{"compound": "tetragonal ordered Fe3Ga0.5Al0.5", "space_group": "No. 123", "method": "DFT-PBE", "energy of formation [eV per atom]": -0.16}
{"compound": "trigonal F2Mn", "space_group": "No. 164", "method": "r2SCAN+U", "energy of formation [eV per atom]": -2.90, "experiment": "F2Mn (P42/mnm): formation enthalpy -189 kcal/mol (single crystal, 298 K)"}